## C₄H₄CuN₄O₆ in Pmna
r2SCAN+rVV10 results
theoretical band gap Eg: 1.72 eV